First-principles data

[HSE06] Ga₂AlAs₃ (P4̄m2, No. 115), ordering with P4̄m2 symmetry, 22% of pairs unlike (remark: doubtful: it includes the strain energy of another functional's geometry): energy measured from that of the P4̄m2 ordering with an unlike-pair fraction of 44% = -0.837 meV per atom